{"compound": "single Co atom adsorbed on Cu(110)", "method": "transition-state theory on RPBE with r2SCAN+rVV10's prefactor", "remark": "the same calculation in r2SCAN+rVV10 missed its lab check on barriers", "rate per path of hopping in the second easiest direction (25 °C) [s⁻¹]": 5e-10, "rate per path of hopping in the second easiest direction (100 °C) [s⁻¹]": 1.3e-05, "rate per path of hopping in the second easiest direction (250 °C) [s⁻¹]": 1.3, "rate per path of hopping in the second easiest direction (400 °C) [s⁻¹]": 810}
{"compound": "a single Ru adatom on Ir(110)", "method": "transition-state theory on RPBE with PBEsol's prefactor", "remark": "the same calculation in r2SCAN+rVV10 missed its lab check on barriers; functionals disagree on its spin", "rate per path of hopping in the second easiest direction (25 °C) [s⁻¹]": 6.6e-12, "rate per path of hopping in the second easiest direction (100 °C) [s⁻¹]": 3.1e-07, "rate per path of hopping in the second easiest direction (250 °C) [s⁻¹]": 0.067, "rate per path of hopping in the second easiest direction (400 °C) [s⁻¹]": 60}